Calculated properties

PET-OMat-S (machine-learned potential) run on Fe2Co2BC in Pm, under uniaxial strain of +3% in the [100] direction, other dimensions fixed finished: elastic strain energy = 7.844 meV per atom, uniaxial tensile stress (negative in compression) = 8.435 GPa
DFT (PBEsol) run on monoclinic lithium metavanadate in C2/c, under uniaxial strain of +3% in the [001] direction, other dimensions fixed finished: elastic strain energy = 3.194 meV per atom, uniaxial tensile stress (negative in compression) = 3.274 GPa
rigid-ion Morse (force field) run on CrFe3O6 in R3, ε_biax = +2% in the (0001) plane, all other strains zero finished: elastic strain energy = 12.61 meV per atom, average in-plane stress (σxx + σyy)/2 (tensile > 0) = 10.11 GPa
MACE-MPA-0 (machine-learned potential) run on HfSnO4 in Cmmm, under uniaxial strain of -2% in the [010] direction finished: elastic strain energy = 5.701 meV per atom, uniaxial tensile stress (negative in compression) = -7.298 GPa
DFT (PBEsol) run on Ga4AlPAs4 in R3m, +2% biaxial strain parallel to (0001) finished: elastic strain energy = 8.463 meV per atom, average in-plane stress (σxx + σyy)/2 (tensile > 0) = 3.061 GPa
r2SCAN meta-GGA run on AlNbO4 in Pnc2, -2.25% biaxial strain in the (100) plane finished: elastic strain energy = 14.02 meV per atom, average in-plane stress (σxx + σyy)/2 (tensile > 0) = -10.25 GPa
PET-OMat-S (machine-learned potential) run on Co3ZnF8 in P2/m, under uniaxial strain of -3% in the [010] direction finished: elastic strain energy = 3.896 meV per atom, uniaxial tensile stress (negative in compression) = -3.389 GPa
DFT (PBEsol) run on strontium tin oxide in Imma, -4.5% biaxial strain parallel to (001) finished: elastic strain energy = 51.81 meV per atom, average in-plane stress (σxx + σyy)/2 (tensile > 0) = -14.61 GPa
MACE-MPA-0 (machine-learned potential) run on BaGeF6 in R-3m, +2.4% biaxial strain in the (0001) plane finished: elastic strain energy = 4.578 meV per atom, average in-plane stress (σxx + σyy)/2 (tensile > 0) = 1.915 GPa
rigid-ion Morse (force field) run on Zr2GeSiO8 in I-4, under uniaxial strain of -1% in the [100] direction finished: elastic strain energy = 1.202 meV per atom, uniaxial tensile stress (negative in compression) = -3.732 GPa
PBE+D3(BJ) run on In4Se3S in R3m, -2.4% biaxial strain in the (0001) plane (remark: doubtful) finished: elastic strain energy = 8.125 meV per atom
DFT (PBE) run on Li2Co3NbO8 in R-3m, under uniaxial strain of -3% in the [1-100] direction, other dimensions fixed finished: elastic strain energy = 7.262 meV per atom, uniaxial tensile stress (negative in compression) = -7.451 GPa
PBE+D3(BJ) run on gallium monosulfide in P-6m2, +3% biaxial strain parallel to (0001) finished: elastic strain energy = 14.59 meV per atom, average in-plane stress (σxx + σyy)/2 (tensile > 0) = 3.595 GPa
r2SCAN meta-GGA run on K2TaNbO6 in Pm, -0.75% biaxial strain in the (001) plane finished: elastic strain energy = 1.232 meV per atom, average in-plane stress (σxx + σyy)/2 (tensile > 0) = -2.205 GPa
DFT (PBEsol) run on ordered GeS0.5Se0.5, two-dimensional (2D) nanosheet, +4% equibiaxial in-plane strain finished: elastic strain energy = 21.48 meV per atom, mean normal membrane stress (tension positive) = 2.090 N/m
DFT (PBE) run on chalcopyrite zinc germanium diarsenide in I-42d, under uniaxial strain of -3% in the [001] direction finished: elastic strain energy = 4.385 meV per atom, uniaxial tensile stress (negative in compression) = -1.908 GPa
EAM (force field) run on Co11Pd3 in P3m1, +2.4% biaxial strain in the (0001) plane finished: elastic strain energy = 12.21 meV per atom, average in-plane stress (σxx + σyy)/2 (tensile > 0) = 6.468 GPa
MACE-MPA-0 (machine-learned potential) run on ScIn2AlO6 in R3, under uniaxial strain of -1% in the [0001] direction finished: elastic strain energy = 0.699 meV per atom, uniaxial tensile stress (negative in compression) = -1.919 GPa
PET-MAD-S 1.6 (machine-learned potential) run on ordered Hf0.25Zr0.75O2 in P-4m2, under uniaxial strain of -1% in the [110] direction finished: elastic strain energy = 1.478 meV per atom, uniaxial tensile stress (negative in compression) = -4.239 GPa
r2SCAN meta-GGA run on Ba2ZrPbO6 in I4/m, ε_biax = +1.6% in the (001) plane, all other strains zero finished: elastic strain energy = 7.148 meV per atom, average in-plane stress (σxx + σyy)/2 (tensile > 0) = 4.875 GPa
PET-OMAD-S (machine-learned potential) run on ZnAl2 in P-3m1, -1% biaxial strain in the (0001) plane finished: elastic strain energy = 1.053 meV per atom, average in-plane stress (σxx + σyy)/2 (tensile > 0) = -1.137 GPa
GFN1-xTB (tight binding) run on In7P5As2 in R3m, +0.5% biaxial strain parallel to (0001) finished: elastic strain energy = 0.447 meV per atom, average in-plane stress (σxx + σyy)/2 (tensile > 0) = 0.532 GPa
PET-OMat-S (machine-learned potential) run on ordered AlP0.375As0.625 in Pm, under uniaxial strain of -3.6% in the [001] direction finished: elastic strain energy = 11.76 meV per atom, uniaxial tensile stress (negative in compression) = -4.629 GPa
r2SCAN meta-GGA run on ZrNbO4 in P-4m2, -0.75% biaxial strain parallel to (001) finished: elastic strain energy = 2.491 meV per atom, average in-plane stress (σxx + σyy)/2 (tensile > 0) = -4.596 GPa
MACE-MPA-0 (machine-learned potential) run on HfNb2VC4 in R3m, -1% biaxial strain parallel to (0001) finished: elastic strain energy = 3.799 meV per atom, average in-plane stress (σxx + σyy)/2 (tensile > 0) = -5.552 GPa
GFN1-xTB (tight binding) run on wurtzite indium mononitride in P63mc, under uniaxial strain of +2.4% in the [0001] direction, other dimensions fixed finished: elastic strain energy = 3.989 meV per atom, uniaxial tensile stress (negative in compression) = 3.029 GPa
PET-MAD-S 1.6 (machine-learned potential) run on Sn4As3 in R-3m, under uniaxial strain of +1.2% in the [1-100] direction finished: elastic strain energy = 0.694 meV per atom, uniaxial tensile stress (negative in compression) = 0.797 GPa
r2SCAN+D3(BJ) run on zinc-blende indium monoarsenide, ε_biax = -2.4% in the (001) plane, all other strains zero finished: elastic strain energy = 14.20 meV per atom, average in-plane stress (σxx + σyy)/2 (tensile > 0) = -3.560 GPa
DFT-LDA run on SnSi7 in P-43m, -1% biaxial strain in the (001) plane finished: elastic strain energy = 2.039 meV per atom, average in-plane stress (σxx + σyy)/2 (tensile > 0) = -1.544 GPa
r2SCAN meta-GGA run on Hf2MoN3 in P-3m1, +2.4% biaxial strain parallel to (0001) (remark: doubtful) finished: elastic strain energy = 9.797 meV per atom
DFT-LDA run on GeBiSbTe4 in R3m, +2.4% uniaxial strain along [1-100], other dimensions held finished: elastic strain energy = 4.782 meV per atom, uniaxial tensile stress (negative in compression) = 2.018 GPa
PET-MAD-S 1.6 (machine-learned potential) run on TaNbN2 in P3m1, -1% uniaxial strain along [11-20] finished: elastic strain energy = 1.387 meV per atom, uniaxial tensile stress (negative in compression) = -4.317 GPa